compound & space group & method & remark & energy relative to the composition-weighted average of Y3PdAg2 and Y3NiAg2 in their P-3m1 forms [meV atom⁻¹] \\
\hline
Ag4PdNiY6 & C2/m, no. 12 & AM05 & doubtful: it includes the strain energy of another functional's geometry & -0.939 \\